r2SCAN predicts that monoclinic HfZrMo₄O₁₆ (Pm) (+0.8% biaxial strain in the (001) plane) has an energy difference ΔE with respect to the unstrained lattice of 0.638 meV/atom and an average in-plane stress (tensile positive) of 0.926 GPa. PET-OMat-S (machine-learned potential) gives orthorhombic Cd₂HgZnSe₄ (Ima2) an average volume per atom of 28.5 Å3/atom. LDA gives trigonal TiMoS₂Se₂ (P3m1) (-1.5% uniaxial strain along [11-20]) an average volume per atom of 18.5 Å3/atom. PBEsol predicts that SrMoS4 (I41/amd) (+4.5% biaxial strain in the (001) plane, other dimensions held) has an electron effective mass of 0.61 m₀.